Simulation summary

## PbSe (I213)
DFT (PBE) results
net moment: 0.00 μB/atom

## LiCu3Se3 (Pmmn)
r²SCAN+rVV10 results
net moment: 0.00 μB/atom